Simulation summary

Q: What does r2SCAN give for La6Rh11PtGa3As9 (C222)?
A: The density of states within about 0.4 eV of the Fermi level is 0.636 states/eV per atom.

Q: What does SevenNet-0 (machine-learned potential) give for the (100) surface of Zr3Ni (Cmcm) (8.0 Å film)?
A: The surface energy is 1.73 J/m².

Task: estimate the PBEsol result for the (110) surface of Y3Cu2Al (P4/mmm) (4.9 Å film).
Answer: work function 3.23 eV

Q: What does vdW-DF-cx give for a neutral Y vacancy (13-fold site) in Y₈Ru (P6̄2m, No. 189) (27-atom host supercell)?
A: The density of states within about 0.4 eV of the Fermi level is 1.358 states/eV per atom.

Q: What does HISS give for a (110)-oriented surface of ordered InP₀.₅Sb₀.₅ (I4̄2d, No. 122) (6.6 Å thick layer)?
A: The theoretical smallest direct gap is 1.308 eV.

Q: What does rev-vdW-DF2 give for H₄Hg₂N₂BrCl (Pmm2, No. 25)?
A: The bulk modulus is 33 GPa.

Task: estimate the r2SCAN result for a (110)-oriented surface of MgGa₂ (I4/mmm, No. 139) (10.7 Å thick layer).
Answer: work function 3.78 eV

Q: What does PBEsol give for ordered Li₂PbSn₀.₅Ge₀.₅S₂Se₂ (P2, No. 3) (remark: doubtful: the cell and its end members may not have kept one structure)?
A: The energy of mixing from Li2PbSnS2Se2 and Li2PbGeS2Se2 in the P2 structure is 3.419 meV/atom.

Q: What does PBEsol give for substitutional N on the O site (2-fold site) in alpha-UO₃ (P3̄m1, No. 164) (on 1 of 27 sublattice sites)?
A: The net spin moment of the cell is 1 μB and the largest spin moment on one atom is 0.500 μB.

Task: estimate the r2SCAN result for substitutional Cd on the Al site in Pd₂CuAl₄ (P4/mmm, No. 123) (on 1 of 16 sublattice sites).
Answer: substitution energy 0.94 eV

Task: estimate the r2SCAN+rVV10 result for substitutional Co on the Ru site in RuIr₃ (I4/mmm, No. 139) (on 1 of 8 sublattice sites).
Answer: density of states within about 0.4 eV of the Fermi level 0.832 states/eV per atom, spin polarisation near the Fermi level -2.54 % and largest spin moment on one atom 1.957 μB

Task: estimate the LDA result for a (101̄0)-oriented surface of MgScGa (P6̄2m, No. 189) (18.1 Å thick layer).
Answer: work function 3.59 eV

Q: What does LDA give for a neutral Ga-on-P antisite (site 1 of 3) in ordered GaP₀.₇₅As₀.₂₅ (Cc, No. 9) (vs. pure elements, 32 atoms/cell) (remark: doubtful: it includes the strain energy of another functional's geometry)?
A: The defect formation energy is 1.84 eV.

Task: estimate the HISS result for LaRhNiGa₂ (P4/nmm, No. 129).
Answer: theoretical band gap 0.00 eV

Task: estimate the PET-OMat-S (machine-learned potential) result for a (101̄0)-oriented surface of Mg₃Y₃PtSi₂ (P6̄2m, No. 189) (12.4 Å thick layer).
Answer: surface energy 1.20 J/m²

Task: estimate the LDA result for a neutral Sn vacancy in PbSnS2 (P-1) (32-atom cell, from the pure elements) (remark: doubtful: it includes the strain energy of another functional's geometry).
Answer: defect formation energy 1.33 eV

Q: What does revPBE0 give for substitutional Na on the K site in KH₄F₅ (I4₁/a, No. 88) (on 1 of 4 sublattice sites)?
A: The theoretical widest gap near the Fermi level is 10.58 eV and the theoretical gap between filled and empty levels is 10.58 eV.

Task: estimate the HSE06 result for a (110)-oriented surface of Sc₃Co₂Pd (P4/mmm, No. 123) (8.9 Å thick layer).
Answer: theoretical band gap 0.00 eV

Q: What does N12 give for a neutral Li self-interstitial in LiIrPb₂O₆ (R3, No. 146) (vs. pure elements, 30 atoms/cell) (remark: doubtful: it includes the strain energy of another functional's geometry)?
A: The defect formation energy is -2.00 eV.

Q: What does PBEsol give for a slab model of the (001) surface of BaCaSn (thickness of about 10 Å, with substitution of the outermost Ba by Pd)?
A: The theoretical band gap is 0.00 eV.

Task: estimate the PBEsol result for substitutional Ag on the Cu site in Zr₃PdCu₂Al₃ (P6̄2m, No. 189) (on 1 of 12 sublattice sites).
Answer: density of states within about 0.4 eV of the Fermi level 0.568 states/eV per atom

Task: estimate the r2SCAN result for substitutional Ta on the Mo site in A15 Mo₃Ge (on 1 of 24 sublattice sites).
Answer: lattice constant a 4.942 Å, mean distance from the doped site to its 14 nearest neighbours 2.879 Å and change in volume per atom 0.442 %

Q: What does PBEsol give for MnRuBi₂P₂ (Pm, No. 6) (remark: doubtful: it relaxed to a cell whose proportions differ from the given one's by over 8%)?
A: The density of states within about 0.4 eV of the Fermi level is 0.557 states/eV per atom, the spin polarisation near the Fermi level is -29.15 %, the largest spin moment on one atom is 0.854 μB and the energy of mixing from MnRuP4 and MnRuBi4 in the P2/m structure is 91.02 meV/atom.

Task: estimate the SCAN+rVV10 result for a neutral Mg vacancy in ordered Mg₀.₅Zn₀.₅O (I4̄2d, No. 122) (32-atom simulation cell, +0.75% equibiaxial strain parallel to (001)).
Answer: net spin moment of the cell 2 μB and largest spin moment on one atom 0.391 μB

Task: estimate the HSE06 result for substitutional Te on the P site in chalcopyrite CdGeP₂ (on 1 of 16 sublattice sites) (remark: doubtful: it includes the strain energy of another functional's geometry).
Answer: substitution energy 1.22 eV

Q: What does r2SCAN+D3(BJ)-ATM give for a (100)-oriented surface of Sr₂TaO₄ (I4/mmm, No. 139) (8.0 Å thick layer)?
A: The density of states within about 0.2 eV of the Fermi level is 0.364 states/eV per atom.

Q: What does N12 give for ordered Cd₀.₄Zn₀.₆Te₀.₁S₀.₃Se₀.₆ (Pm, No. 6)?
A: The energy of mixing from Cd2Zn3S2Se3 and Cd2Zn3Te2Se3 in the R3m structure is -6.634 meV/atom.

Q: What does r2SCAN give for the (101) surface of Pt4PdZn5 (P4/mmm) (11.2 Å film)?
A: The work function is 4.33 eV.

Task: estimate the PBEsol result for a (010)-oriented surface of PtNi₃ (C2/m, No. 12) (6.5 Å thick layer).
Answer: surface energy 2.49 J/m²

Q: What does HSE06 give for a neutral F vacancy in KLiRhF₆ (P312, No. 149) (27-atom host supercell)?
A: The theoretical widest gap near the Fermi level is 1.951 eV, the theoretical gap between filled and empty levels is 1.022 eV, the net spin moment of the cell is 2 μB and the largest spin moment on one atom is 0.689 μB.

Q: What does optPBE-vdW give for a neutral Zr vacancy (14-fold site) in ScZr₄N (P1̄, No. 2) (vs. pure elements, 36 atoms/cell) (remark: doubtful: it includes the strain energy of another functional's geometry)?
A: The defect formation energy is 3.28 eV.

Task: estimate the HSE06 result for a neutral Ba self-interstitial in ordered Ba₀.₅Sr₀.₅PdGa (P3̄m1, No. 164) (vs. pure elements, 24 atoms/cell) (remark: doubtful: it includes the strain energy of another functional's geometry).
Answer: defect formation energy 1.98 eV